When the initial uptake of (cyclopentadienyl)tris(dimethylamido)hafnium after the inhibitor methanesulfonic acid (100 Pa; a full layer wherever it stays) on Cu(111) (clean) vs. a-SiO₂ (4.1 OH nm⁻²) (at 10 Pa precursor) is calculated with transition-state theory on optB88-vdW//r²SCAN+rVV10 (no better than guessing on published processes) (remark: r2SCAN+rVV10 missed its lab check on sticking probabilities; first steps on ideal surfaces, not a film's selectivity; one patch of a glass that a learned potential made; the limits are for a further step that takes 1 s or no time; the slab has a lower form; this approach missed its lab check on selectivity; uptake on Cu(111) is rough; uptake on SiO2 is rough), the lower limit of log10 of the uptake rate on Cu(111) over that on SiO2 (150 °C) is -1.6, the lower limit of log10 of the uptake rate on Cu(111) over that on SiO2 (250 °C) is -0.8, the upper limit of log10 of the uptake rate on Cu(111) over that on SiO2 (150 °C) is 8.8 and the upper limit of log10 of the uptake rate on Cu(111) over that on SiO2 (250 °C) is 7.6.